Computed values

Within LDA, Hf0.5Zr0.5O2 (polar orthorhombic Pca2₁) doped with Gd on 6.25% of the cation sublattice and charge-balanced by vacancies on 1.56% of O sites ((001) film, +2% biaxial strain, Hf15Zr15Gd2O63 SQS cell, homogeneous polarization switching with polar and spacer layers interchanged) (remark: not checked against measurements; probably an upper bound) is found to have a ferroelectric switching barrier of 26.3 meV per formula unit.
Within r²SCAN, wurtzite ZnS with Ca on 16.7% of the cation sites (stress-free, one quasi-random Zn40Ca8S48 cell, uniform polarization reversal through the layered hexagonal structure) (remark: not checked against measurements) is found to have a ferroelectric switching barrier of 241.5 meV per formula unit, an energy of the polarization-reversed state with respect to the starting state, for a fixed dopant arrangement of 1.0 meV per formula unit and a spontaneous polarization Ps (half the switched charge along c) of 56.9 μC/cm2.
ZrO2 (polar orthorhombic Pca2₁) doped with Ga on 6.25% of the cation sublattice and charge-balanced by vacancies on 1.56% of O sites ((001) film, -3% biaxial strain, Zr30Ga2O63 SQS cell, homogeneous polarization switching with polar and spacer layers interchanged) was studied in r2SCAN+rVV10 (remark: not checked against measurements), where its ferroelectric switching barrier equals 41.9 meV per formula unit, its energy of the polarization-reversed state with respect to the starting state, for a fixed dopant arrangement equals 33.6 meV per formula unit and its spontaneous polarization Ps (half the switched charge along c) equals 52.6 μC/cm2.
Within PBEsol, polar orthorhombic (space group No. 29) ZrO2 with Mg on 3.12% of cation sites, compensating V_O on 1.56% and uncompensated V_O on 1.56% of O sites (stress-free, single Zr31MgO62 special quasirandom structure, lowest-barrier path found without constraints for polarization reversal in 32 formula units) (remark: not checked against measurements; may be too high; a path that begins at a vacancy wasn't tried) is found to have a ferroelectric switching barrier of 33.7 meV per formula unit.
Within PBEsol, ZrO2 (polar orthorhombic Pca2₁) doped with Ca on 6.25% of the cation sublattice and charge-balanced by vacancies on 3.12% of O sites ((001) film, in-plane biaxial strain 0%, a single quasi-random Zr30Ca2O62 configuration, best (lowest) unconstrained path found for reversing P in 32 f.u.) (remark: not checked against measurements; the polar phase is strongly distorted) is found to have a ferroelectric switching barrier of 56.1 meV per formula unit.
Within r²SCAN, w-BeO:Zn with Zn at 25% of cation sites (stress-free, single Be36Zn12O48 special quasirandom structure, lowest-barrier path found without constraints for polarization reversal in 48 formula units) (remark: not checked against measurements) is found to have a ferroelectric switching barrier of 52.1 meV per formula unit.
Within HSE06 on r2SCAN+rVV10 geometries, Mg-Ta co-doped wurtzite GaN with 4.17% Mg and 2.08% Ta on the cation sites (stress-free, single Ga45Mg2TaN48 special quasirandom structure, lowest-barrier path found without constraints for polarization reversal in 48 formula units) (remark: not checked against measurements) is found to have a ferroelectric switching barrier of 104.9 meV per formula unit.
Within r2SCAN+rVV10, polar orthorhombic (Pca21) HfO2 with Ho on 6.25% of the cation sites and compensating vacancies on 1.56% of the O sites (stress-free, one quasi-random Hf30Ho2O63 cell, lowest unconstrained path found for polarization reversal in 32 formula units) (remark: not checked against measurements) is found to have a ferroelectric switching barrier of 50.9 meV per formula unit.
Within HSE06 on r2SCAN+rVV10 geometries, polar orthorhombic (Pca21) ZrO2 with La on 6.25% of the cation sites and F on 3.12% of the anion sites (stress-free, one quasi-random Zr30La2O62F2 cell, uniform polarization reversal through the tetragonal structure) (remark: not checked against measurements) is found to have a ferroelectric switching barrier of 37.3 meV per formula unit.
Within HSE06 on r2SCAN+rVV10 geometries, w-ZnS:Cd with Cd at 33.3% of cation sites (stress-free, single Zn32Cd16S48 special quasirandom structure, lowest-barrier path found without constraints for polarization reversal in 48 formula units) (remark: not checked against measurements) is found to have a ferroelectric switching barrier of 67.3 meV per formula unit.
Within r²SCAN, Zn-Ge co-doped wurtzite GaN with 12.5% Zn and 12.5% Ge on the cation sites (stress-free, single Ga36Zn6Ge6N48 special quasirandom structure, lowest-barrier path found without constraints for polarization reversal in 48 formula units) (remark: not checked against measurements) is found to have a ferroelectric switching barrier of 104.5 meV per formula unit.
Within HSE06 on r2SCAN+rVV10 geometries, ZrO2 (polar orthorhombic Pca2₁) doped with Mg on 6.25% of the cation sublattice and charge-balanced by vacancies on 3.12% of O sites (+2% biaxially strained (001) film, disorder represented by a single Zr30Mg2O62 SQS, concerted polarization flip via Pbcm as the oxygens pass between cations from one side of their plane to the other) (remark: not checked against measurements; includes an atom's hop to another site) is found to have a ferroelectric switching barrier of 192.0 meV per formula unit.
Within r²SCAN, Be-Hf co-doped wurtzite GaN with 4.17% Be and 4.17% Hf on the cation sites (fully relaxed, one Ga44Be2Hf2N48 SQS, uniform switching through the layered hexagonal (P6_3/mmc) structure) (remark: not checked against measurements) is found to have a ferroelectric switching barrier of 436.2 meV per formula unit, an energy of the polarization-reversed state with respect to the starting state, for a fixed dopant arrangement of -1.1 meV per formula unit and a spontaneous polarization Ps (half the switched charge along c) of 132.5 μC/cm2.
Within r²SCAN, wurtzite Zn0.67Mg0.33O with Al on 8.33% of the cation sites and compensating vacancies on 4.17% of the cation sites (stress-free, one quasi-random Zn26Mg16Al4O48 cell, lowest unconstrained path found for polarization reversal in 48 formula units) (remark: not checked against measurements) is found to have a ferroelectric switching barrier of 20.3 meV per formula unit.
Within r2SCAN+rVV10, polar orthorhombic (Pca21) HfO2 with N on 3.12% of the anion sites and compensating vacancies on 1.56% of the O sites ((001) orientation, 0% equibiaxial strain, Hf32O61N2 simulation cell, homogeneous P reversal via Pbcm, O traversing the metal-ion planes) (remark: not checked against measurements) is found to have a ferroelectric switching barrier of 184.3 meV per formula unit, an energy of the polarization-reversed state with respect to the starting state, for a fixed dopant arrangement of 22.0 meV per formula unit and a spontaneous polarization Ps (half the switched charge along c) of 67.6 μC/cm2.
Within r2SCAN+rVV10, polar orthorhombic (Pca21) Hf0.5Zr0.5O2 ((011) film at -1% biaxial strain, one quasi-random Hf16Zr16O64 cell, uniform polarization reversal with oxygen crossing the cation planes, through Pbcm) (remark: not checked against measurements) is found to have a ferroelectric switching barrier of 149.0 meV per formula unit, a spontaneous polarization Ps (half the switched charge along c) of 66.3 μC/cm2 and an out-of-plane spontaneous polarisation of 47.3 μC/cm2.
polar orthorhombic Hf0.75Zr0.25O2 (space group 29) with a cation-site Ge fraction of 3.12% (no applied stress, Hf23Zr8GeO64 quasirandom supercell (one configuration), homogeneous reversal via polar-spacer layer interchange) was studied in LDA (remark: not checked against measurements; another path to the same state is lower), where its ferroelectric switching barrier equals 114.1 meV per formula unit.
Within PBEsol, polar orthorhombic (Pca21) Hf0.5Zr0.5O2 with Ge on 6.25% of the cation sites and Ti on 6.25% of the cation sites (stress-free, one quasi-random Hf14Zr14Ge2Ti2O64 cell, lowest unconstrained path found for polarization reversal in 32 formula units) (remark: not checked against measurements; may be too low; the saddle is unconfirmed) is found to have a ferroelectric switching barrier of 11.0 meV per formula unit.
Within HSE06 on r2SCAN+rVV10 geometries, wurtzite Zn0.67Mg0.33O with S on 2.08% of the anion sites (stress-free, one quasi-random Zn32Mg16O47S cell, uniform polarization reversal through the layered hexagonal structure) (remark: not checked against measurements) is found to have a ferroelectric switching barrier of 81.6 meV per formula unit.
Within r2SCAN+rVV10, Sc,H-codoped polar orthorhombic HfO2 (Pca2₁) with Sc on 3.12% of cation sites and H on 1.56% of anion sites (zero external stress, single Hf31ScO63H SQS cell, concerted ferroelectric switching by O migration across the cation layers via Pbcm) (remark: not checked against measurements) is found to have a ferroelectric switching barrier of 162.7 meV per formula unit, an energy of the polarization-reversed state with respect to the starting state, for a fixed dopant arrangement of -0.1 meV per formula unit and a spontaneous polarization Ps (half the switched charge along c) of 67.4 μC/cm2.
Within r2SCAN+rVV10, In-Lu co-doped wurtzite AlN with 8.33% In and 8.33% Lu on the cation sites (stress-free, single Al40In4Lu4N48 special quasirandom structure, lowest-barrier path found without constraints for polarization reversal in 48 formula units) (remark: not checked against measurements) is found to have a ferroelectric switching barrier of 86.5 meV per formula unit.
Zn-Hf co-doped wurtzite GaN with 8.33% Zn and 8.33% Hf on the cation sites ((0001) film, in-plane biaxial strain +2%, a single quasi-random Ga40Zn4Hf4N48 configuration, best (lowest) unconstrained path found for reversing P in 48 f.u.) was studied in r2SCAN+rVV10 (remark: not checked against measurements; a harder search found a lower structure), where its ferroelectric switching barrier equals 99.6 meV per formula unit.
Within PBEsol, Ba/Ta co-substituted Pca2₁ HfO2 (Ba on 3.12% of cation sites, Ta on 6.25% of cation sites) (stress-free, single Hf29Ta2BaO64 special quasirandom structure, lowest-barrier path found without constraints for polarization reversal in 32 formula units) (remark: not checked against measurements) is found to have a ferroelectric switching barrier of 48.0 meV per formula unit.
Within r2SCAN+rVV10, wurtzite ZnO with Ca on 25% of the cation sites ((0001) film at -3% biaxial strain, one quasi-random Zn36Ca12O48 cell, uniform polarization reversal through the layered hexagonal structure) (remark: not checked against measurements) is found to have a ferroelectric switching barrier of 276.2 meV per formula unit, an energy of the polarization-reversed state with respect to the starting state, for a fixed dopant arrangement of 5.9 meV per formula unit and a spontaneous polarization Ps (half the switched charge along c) of 85.5 μC/cm2.
Within PBEsol, polar orthorhombic (Pca21) ZrO2 with N on 3.12% of the anion sites and compensating vacancies on 1.56% of the O sites ((001) orientation, 0% equibiaxial strain, Zr32O61N2 simulation cell, homogeneous P reversal via Pbcm, O traversing the metal-ion planes) (remark: not checked against measurements) is found to have a ferroelectric switching barrier of 151.4 meV per formula unit, an energy of the polarization-reversed state with respect to the starting state, for a fixed dopant arrangement of 16.8 meV per formula unit and a spontaneous polarization Ps (half the switched charge along c) of 66.2 μC/cm2.
Within PBEsol, wurtzite ZnO with Al on 8.33% of the cation sites and compensating vacancies on 4.17% of the cation sites (stress-free, one quasi-random Zn42Al4O48 cell, uniform polarization reversal through the layered hexagonal structure) (remark: not checked against measurements) is found to have a ferroelectric switching barrier of 91.5 meV per formula unit and an energy of the polarization-reversed state with respect to the starting state, for a fixed dopant arrangement of 0.1 meV per formula unit.
Within LDA, Mg-W co-doped wurtzite AlN with 25% Mg and 8.33% W on the cation sites (stress-free, single Al32Mg12W4N48 special quasirandom structure, lowest-barrier path found without constraints for polarization reversal in 48 formula units) (remark: not checked against measurements) is found to have a ferroelectric switching barrier of 77.3 meV per formula unit.
Within r²SCAN, HfO2 (polar orthorhombic Pca2₁) doped with Gd on 6.25% of the cation sublattice and charge-balanced by vacancies on 1.56% of O sites (biaxially strained (-2%) (001) film, single Hf30Gd2O63 SQS, coherent polarization reversal through the tetragonal structure) (remark: not checked against measurements) is found to have a ferroelectric switching barrier of 64.9 meV per formula unit, an energy of the polarization-reversed state with respect to the starting state, for a fixed dopant arrangement of 26.7 meV per formula unit and a spontaneous polarization Ps (half the switched charge along c) of 53.0 μC/cm2.
Within HSE06 on r2SCAN+rVV10 geometries, ZrO2 (polar orthorhombic Pca2₁) doped with Sc on 12.5% of the cation sublattice and charge-balanced by vacancies on 3.12% of O sites (biaxially strained (0%) (001) film, single Zr28Sc4O62 SQS, coherent polarization reversal through the tetragonal structure) (remark: not checked against measurements) is found to have a ferroelectric switching barrier of 13.7 meV per formula unit.
Within r2SCAN+rVV10, Li-Hf co-doped wurtzite AlN with 2.08% Li and 4.17% Hf on the cation sites (fully relaxed, one Al45Hf2LiN48 SQS, uniform switching through the layered hexagonal (P6_3/mmc) structure) (remark: not checked against measurements) is found to have a ferroelectric switching barrier of 181.7 meV per formula unit, an energy of the polarization-reversed state with respect to the starting state, for a fixed dopant arrangement of -2.0 meV per formula unit and a spontaneous polarization Ps (half the switched charge along c) of 131.2 μC/cm2.
Within PBEsol, wurtzite ZnO with Li on 4.17% of the cation sites and Al on 4.17% of the cation sites (stress-free, one quasi-random Zn44Li2Al2O48 cell, uniform polarization reversal through the layered hexagonal structure) (remark: not checked against measurements) is found to have a ferroelectric switching barrier of 107.7 meV per formula unit, an energy of the polarization-reversed state with respect to the starting state, for a fixed dopant arrangement of -0.8 meV per formula unit and a spontaneous polarization Ps (half the switched charge along c) of 86.0 μC/cm2.
Hf0.75Zr0.25O2 (polar orthorhombic Pca2₁) doped with Mg on 3.12% of the cation sublattice and charge-balanced by vacancies on 1.56% of O sites (stress-free, single Hf23Zr8MgO63 special quasirandom structure, lowest-barrier path found without constraints for polarization reversal in 32 formula units) was studied in LDA (remark: not checked against measurements), where its ferroelectric switching barrier equals 51.8 meV per formula unit.